HSE06+D3(BJ) run on AsP (space group #156), isolated sheet, layer number N = 1 (remark: doubtful) finished: ionization potential = 6.56 eV
DFT-LDA run on CdSn3Se4 (space group #166), (10-10) surface, 3.6 Å thin film finished: ionization potential = 4.94 eV
r2SCAN+D3(BJ)-ATM run on Mo2SSe2Te, P substitutional on Se (site 2 of 2) in a sheet, 1 of 12 replaced (remark: doubtful) finished: ionization potential = 4.99 eV
rMGGAC run on Hf3ZrS8 (space group #166), isolated sheet, layer count 2 finished: ionization potential = 6.97 eV